DFT results

## the gas-phase protolysis MoF6 + PH3 → Mo(PH2)F5 + HF
ωB97X-D3(BJ) results
new Mo–P bond length in the first product: 2.45 Å
BO_Mayer(Mo–P) of the new bond in product 1: 1.11
Mo Hirshfeld charge (first product): 0.99 e
r_H–F (new bond in product 2): 0.93 Å
Mayer bond order of the new H-F bond in the second product: 0.97